{"compound": "nickel cluster (n = 6) on a bare monoclinic-phase HfO2(-111) substrate", "system": "unreacted with the surface", "method": "rev-vdW-DF2", "remark": "the same calculation in r2SCAN+rVV10 missed its lab check; the flat form isn't level", "energy of the heaped or upright form less the flat-lying form [eV]": -0.76}
{"compound": "supported Sb_6 cluster on bare c-TaN(100) with a distorted substrate", "system": "unreacted with the surface", "method": "GGA-PBEsol", "remark": "the same calculation in r2SCAN+rVV10 missed its lab check; a soft, vacancy-free slab, unlike the real crystal", "energy of the heaped or upright form less the flat-lying form [eV]": 0.78}
{"compound": "Ru_2/α-cristobalite SiO2(101) with 4.9 single Si–OH groups per nm²", "system": "unreacted with the surface", "method": "rev-vdW-DF2", "remark": "the same calculation in r2SCAN+rVV10 missed its lab check; rests on an intact structure that is metastable against reacting with the surface; the flat form isn't level", "energy of the heaped or upright form less the flat-lying form [eV]": -0.02}
{"compound": "4-atom silver nucleus on the clean TaC(100) surface", "system": "unreacted with the surface", "method": "RPBE", "remark": "the same calculation in r2SCAN+rVV10 missed its lab check", "energy of the heaped or upright form less the flat-lying form [eV]": 0.37}
{"compound": "6-atom Zn cluster on H-passivated Si(111) with one H per surface Si atom", "system": "unreacted with the surface", "method": "HSE06+D3(BJ)//r2SCAN+rVV10", "remark": "the same calculation in r2SCAN+rVV10 missed its lab check; a larger cell may hold a lower, longer shape; rests on an intact structure that is metastable against reacting with the surface", "energy of the heaped or upright form less the flat-lying form [eV]": 0.09}
{"compound": "Mg_5/ML-WSe2 (ML = monolayer)", "system": "unreacted with the surface", "method": "rev-vdW-DF2", "remark": "the same calculation in r2SCAN+rVV10 missed its lab check", "energy of the heaped or upright form less the flat-lying form [eV]": 0.27}
{"compound": "5-atom Pd cluster on TiN(111) terminated by a complete NH layer at the positions of the next N layer", "system": "unreacted with the surface", "method": "r2SCAN+rVV10", "remark": "this method missed its lab check; a lower flat form between the capping groups may have been missed; an idealized termination", "energy of the heaped or upright form less the flat-lying form [eV]": -1.33}
{"compound": "cluster of 4 Ni atoms on Al(111)", "system": "unreacted with the surface", "method": "RPBE", "remark": "the same calculation in r2SCAN+rVV10 missed its lab check; a larger cell may hold a lower, longer shape; rests on an intact structure that is metastable against reacting with the surface", "energy of the heaped or upright form less the flat-lying form [eV]": 0.98}
{"compound": "cluster of 6 Ir atoms on Ru(0001)", "system": "unreacted with the surface", "method": "RPBE", "remark": "the same calculation in r2SCAN+rVV10 missed its lab check; a larger cell may hold a lower, longer shape", "energy of the heaped or upright form less the flat-lying form [eV]": 1.50}
{"compound": "cluster of 4 W atoms on Ir(111)", "system": "unreacted with the surface", "method": "r2SCAN+rVV10", "remark": "this method missed its lab check", "energy of the heaped or upright form less the flat-lying form [eV]": 1.05}
{"compound": "a 2-atom Cu cluster on bare RuAl(110)", "system": "unreacted with the surface", "method": "GGA-PBEsol", "remark": "the same calculation in r2SCAN+rVV10 missed its lab check", "energy of the heaped or upright form less the flat-lying form [eV]": 2.04}
{"compound": "cluster of 5 Cu atoms on Co(0001)", "system": "unreacted with the surface", "method": "r2SCAN+rVV10", "remark": "this method missed its lab check", "energy of the heaped or upright form less the flat-lying form [eV]": 0.65}
{"compound": "a 6-atom Au cluster on Ag(111)", "system": "unreacted with the surface", "method": "r2SCAN+rVV10", "remark": "this method missed its lab check; a larger cell may hold a lower, longer shape", "energy of the heaped or upright form less the flat-lying form [eV]": 0.40}
{"compound": "cluster of 6 Ru atoms on Ti(0001)", "system": "unreacted with the surface", "method": "r2SCAN+rVV10", "remark": "this method missed its lab check; the slab's magnetism may be an artefact", "energy of the heaped or upright form less the flat-lying form [eV]": 7.92}
{"compound": "6-atom indium nucleus on the clean MgO(100) surface", "system": "unreacted with the surface", "method": "GGA-PBEsol", "remark": "the same calculation in r2SCAN+rVV10 missed its lab check", "energy of the heaped or upright form less the flat-lying form [eV]": 0.37}
{"compound": "a 3-atom Sb cluster on graphene", "system": "unreacted with the surface", "method": "r2SCAN+rVV10", "remark": "this method missed its lab check", "energy of the heaped or upright form less the flat-lying form [eV]": 0.13}
{"compound": "cluster of 5 Co atoms on Rh(111)", "system": "unreacted with the surface", "method": "r2SCAN+rVV10", "remark": "this method missed its lab check; the slab's magnetism may be an artefact", "energy of the heaped or upright form less the flat-lying form [eV]": 1.01}
{"compound": "4-atom nickel nucleus on the clean GaN(10-10) surface", "system": "unreacted with the surface", "method": "r2SCAN+rVV10", "remark": "this method missed its lab check", "energy of the heaped or upright form less the flat-lying form [eV]": 1.01}
{"compound": "supported Ag_4 cluster on hydroxylated α-Al2O3(0001) at a bridging-OH density of 15.3 nm⁻²", "system": "unreacted with the surface", "method": "GGA-PBEsol", "remark": "the same calculation in r2SCAN+rVV10 missed its lab check; the flat form isn't level", "energy of the heaped or upright form less the flat-lying form [eV]": -0.22}
{"compound": "3-atom ruthenium nucleus on the clean ZrN(100) surface", "system": "unreacted with the surface", "method": "GGA-PBEsol", "remark": "the same calculation in r2SCAN+rVV10 missed its lab check", "energy of the heaped or upright form less the flat-lying form [eV]": 1.13}
{"compound": "a 4-atom Rh cluster on bare RuO2(110)", "system": "unreacted with the surface", "method": "RPBE", "remark": "the same calculation in r2SCAN+rVV10 missed its lab check; the slab's magnetism may be an artefact; its magnetic state differs between methods", "energy of the heaped or upright form less the flat-lying form [eV]": 0.41}
{"compound": "cluster of 5 Al atoms on Cu(100)", "system": "unreacted with the surface", "method": "GGA-PBEsol", "remark": "the same calculation in r2SCAN+rVV10 missed its lab check; a larger cell may hold a lower, longer shape", "energy of the heaped or upright form less the flat-lying form [eV]": 0.31}
{"compound": "3-atom ruthenium nucleus on the clean TiC(100) surface", "system": "unreacted with the surface", "method": "r2SCAN+rVV10", "remark": "this method missed its lab check; rests on an intact structure that is metastable against reacting with the surface", "energy of the heaped or upright form less the flat-lying form [eV]": 1.92}
{"compound": "5-atom rhodium nucleus on the clean NiAl(110) surface", "system": "unreacted with the surface", "method": "r2SCAN+rVV10", "remark": "this method missed its lab check", "energy of the heaped or upright form less the flat-lying form [eV]": 1.19}